Within HSE, the (110) surface of MgMnAu2 (Fm-3m) (4.5 Å film) (remark: doubtful: it includes the strain energy of another functional's geometry) is found to have a surface energy of 0.94 J/m2.

The (001) facet of alpha-cristobalite beryllium fluoride (P4₁2₁2, tetragonal) (9.9 Å thin film) was studied in DFT-LDA, where its theoretical band gap equals 6.64 eV.

Zr₈Ga₃Co (P422, tetragonal) was studied in r2SCAN+rVV10, where its formation energy equals -0.42 eV/atom.

Co2Pd2Ni5 (C2/m) was studied in r²SCAN, where its volume equals 11.6 Å³/atom.

A neutral W-on-Ta antisite (site 3 of 3) in Ta5WMo6 (Immm) (24-atom cell) was studied in HSE, where its density of states within about 0.4 eV of the Fermi level equals 0.472 states/eV per atom.

An ultrathin sheet of InGaSe₂ (C2/m, monoclinic) (2 monolayers) was studied in rev-vdW-DF2, where its theoretical smallest direct gap equals 1.152 eV.

Within r²SCAN, RbTlBr₃ (R3̄, rhombohedral) is found to have a lattice constant a of 8.378 Å and a lattice constant c of 19.02 Å.

Within DFT-LDA, Zr₄N₄BrClI₂ (Fmm2, orthorhombic) (remark: doubtful: it includes the strain energy of another functional's geometry) is found to have an energy of mixing from Zr2N2BrI and Zr2N2ClI in the Pmm2 structure of 0.219 meV/atom.